Sr₃Sc₄O₉ [R3] was studied in HSE06, where its calculated smallest direct gap equals 5.40 eV. Within r²SCANh, chalcopyrite CuGaTe₂ is found to have a calculated smallest direct gap of 1.33 eV, a calculated SOC-corrected band gap of 1.13 eV, a calculated density of 5.92 g/cc and an energy above the lowest-energy combination of other phases of -60 meV per atom. Measurements on CuGaTe2 (I-42d) find a band gap of 1.24 eV (chalcopyrite), a band gap of 1.23 eV (chalcopyrite) and a density of 5.99 g/cm³ (chalcopyrite). Within HSE06, Al₂GeTe [I-42d] is found to have a calculated smallest direct gap of 1.61 eV. Within HSE06, Bi₄GeTe₇ [P-3m1] is found to have a calculated smallest direct gap of 0.79 eV. When Bi4GeTe7 (P-3m1) is measured, the band gap is 0.21 eV (electrical resistivity).